DFT results

compound; space group; case; method; smallest bond length r(N–O) at the defect centre [Å]
monoclinic HfO2; P21/c; Sn on Hf's site next to interstitial N, charge +1, C1 symmetry; RPBE at r2SCAN's lattice; 1.467